{"formula": "K2Ra2BaO4", "sg": "C2/m", "xc": "r2SCAN", "atomic volume [Å3/atom]": 24.1}
{"formula": "W3ReC4 (tungsten rhenium carbide)", "sg": "Fmm2", "xc": "r2SCAN", "E_form [eV per atom]": -0.13}
{"formula": "InGa2AlO6 (indium gallium aluminum oxide)", "sg": "C2/c", "xc": "r2SCAN", "density ρ [g cm⁻³]": 5.69, "decomposition energy (negative if stable) [meV/atom]": 38, "cohesive energy [eV per atom]": 5.17}
{"formula": "Nd-Ir compound NdIr2", "sg": "Fd-3m", "case": "slab: large", "xc": "RPBE", "remark": "−1.50 eV on another face", "O adsorption energy (RPBE) [eV]": -1.05}
{"formula": "Sn8Zn15GeSi8As32", "sg": "P-4", "case": "(1 1 0) slab", "xc": "r2SCAN", "surface energy σ [J m⁻²]": 0.63}
{"formula": "Ca4MgSe5", "sg": "I4/m", "xc": "r²SCAN+rVV10", "density ρ [g cm⁻³]": 3.89, "decomposition energy (negative if stable) [meV/atom]": 24, "cohesive energy [eV per atom]": 4.56}
{"formula": "Ca-Pd-Ga compound Ca5Pd2Ga", "sg": "I4/mcm", "case": "hydrogen interstitial (H_i)", "xc": "r2SCAN", "binding energy of a single interstitial H atom [eV]": 0.76, "volume occupied by a single inserted H atom [Å³]": -4.7, "change in total magnetic moment of the cell on adding one H atom [μB]": 0.00}
{"formula": "Si2P3H", "sg": "Cc", "xc": "r2SCAN", "density ρ [g cm⁻³]": 2.34, "decomposition energy (negative if stable) [meV/atom]": 47, "cohesive energy [eV per atom]": 3.74}